Simulation summary

## NiAs-type PtSn (P63/mmc), W substituting for Pt, 1 in 16
DFT-r2SCAN results
remark: doubtful
substitution energy: 3.39 eV

## L12 PtNi3, arsenic atom occupying a platinum lattice site (AsPt), 1 in every 8 substituted
DFT-r2SCAN results
remark: doubtful
substitution energy: -0.10 eV

## Hf3 N8 Sc5 (R-3m, rhombohedral), carbon atom occupying a nitrogen lattice site (CN) (next to 2 Hf and 4 Sc), 1 in every 16 substituted
DFT-PBEsol results
substitution energy: 2.47 eV

## orthorhombic SiS2, selenium atom occupying a silicon lattice site (SeSi), 1 in every 12 substituted
rVV10 results
substitution energy: 3.54 eV

## Ge3 Hf3 N8 (C2, monoclinic), silicon atom occupying a germanium lattice site (SiGe) (site 1 of 2), 1 in every 6 substituted
DFT-HSE06 results
remark: doubtful: it includes the strain energy of another functional's geometry
substitution energy: -1.86 eV

## Al1 N3 Si1 Zn1 (P1, triclinic), boron atom occupying an aluminum lattice site (BAl), 1 in every 6 substituted
DFT-r2SCAN results
substitution energy: 2.29 eV

## Hf2 Rh1 (Fd-3m, cubic), zirconium atom occupying a hafnium lattice site (ZrHf) (6-fold site), 1 in every 16 substituted
DFT-r2SCAN results
substitution energy: 0.07 eV

## Al1 C2 Ta1 (P3m1, trigonal), silicon atom occupying an aluminum lattice site (SiAl), 1 in every 9 substituted
DFT-r2SCAN results
substitution energy: 0.48 eV

## Al2 La5 Ru3 (I2_13, cubic), manganese atom occupying a ruthenium lattice site (MnRu), 1 in every 12 substituted
DFT-PBEsol results
remark: doubtful
substitution energy: 1.49 eV

## F5 O1 Sn2 (C2/m, monoclinic), sulfur atom occupying an oxygen lattice site (SO), 1 in every 4 substituted
DFT-HSE06 results
remark: doubtful: it includes the strain energy of another functional's geometry
substitution energy: 2.94 eV

## In3 N6 Sc2 Y1 (Pmm2, orthorhombic), cadmium atom occupying an indium lattice site (CdIn) (site 1 of 3), 1 in every 6 substituted
DFT-r2SCAN results
substitution energy: 1.79 eV

## Hf2 Se4 Te2 Ti1 (C2/m, monoclinic), antimony atom occupying a hafnium lattice site (SbHf), 1 in every 6 substituted
DFT-r2SCAN results
remark: doubtful: it includes the strain energy of another functional's geometry
substitution energy: 3.74 eV

## Au3 Ti1 Zn2 (P4/mmm, tetragonal), magnesium atom occupying a zinc lattice site (MgZn), 1 in every 8 substituted
DFT-HSE06 results
remark: doubtful: it includes the strain energy of another functional's geometry
substitution energy: -0.62 eV

## Au1 Ba6 Pd1 Pt2 (R3, rhombohedral), nickel atom occupying a platinum lattice site (NiPt) (site 1 of 2), 1 in every 6 substituted
optPBE-vdW results
remark: doubtful: it includes the strain energy of another functional's geometry
substitution energy: 2.02 eV

## C1 N1 Ti2 (P3m1, trigonal), manganese atom occupying a titanium lattice site (MnTi) (site 6 of 6), 1 in every 24 substituted
DFT-r2SCAN results
substitution energy: 2.97 eV

## In5AlAs4Sb2 (P1), Se substituting for Sb (next to 1 Al and 3 In), 1 in 4
r2SCAN+SOC results
remark: doubtful: it includes the strain energy of another functional's geometry
substitution energy: -0.35 eV

## Hf1 Mo1 Sb4 (Cm, monoclinic), bismuth atom occupying an antimony lattice site (BiSb) (next to 3 Hf and 2 Mo), 1 in every 32 substituted
PET-MAD-S 1.6 (machine-learned potential) results
substitution energy: 0.51 eV

## Au2 Ga2 Sr1 (Cmme, orthorhombic), mercury atom occupying a gallium lattice site (HgGa) (5-fold site), 1 in every 12 substituted
DFT-r2SCAN results
substitution energy: 0.52 eV

## ilmenite-type MgGeO3 (R-3), Sn substituting for Mg, 1 in 8
rev-vdW-DF2 results
remark: doubtful: it includes the strain energy of another functional's geometry
substitution energy: 5.83 eV

## Ca1 La2 Pd3 (P4/mmm, tetragonal), yttrium atom occupying a lanthanum lattice site (YLa), 1 in every 8 substituted
DFT-PBEsol results
substitution energy: -0.30 eV

## L10 VIr, tin atom occupying an iridium lattice site (Sn_Ir), 1 in every 16 substituted
DFT-r2SCAN results
substitution energy: 0.93 eV

## N4 Nb1 Ta2 V1 (Pmm2, orthorhombic), carbon atom occupying a nitrogen lattice site (C_N) (next to 1 Nb, 3 Ta and 2 V), 1 in every 16 substituted
DFT-HSE06 results
substitution energy: 1.84 eV

## chalcopyrite Ga2AsSb, germanium atom occupying an arsenic lattice site (GeAs), 1 in every 8 substituted
DFT-HSE06 results
remark: doubtful: it includes the strain energy of another functional's geometry
substitution energy: 1.41 eV

## Au3 Cu1 (Pm-3m, cubic), aluminum atom occupying a copper lattice site (AlCu), 1 in every 8 substituted
SCAN+rVV10 results
remark: doubtful: it includes the strain energy of another functional's geometry
substitution energy: -1.07 eV